Computed values

At the PET-OMat-S (machine-learned potential) level, monoclinic Ca₂IrZnO₆ (C2/m) shows a softest optical mode frequency at q = 0 (negative if unstable) of 86.54 cm⁻¹.